Q: What does DFT-LDA give for GaBiS (space group C2/m, No. 12)?
A: The volume per atom is 25.5 Å^3/atom.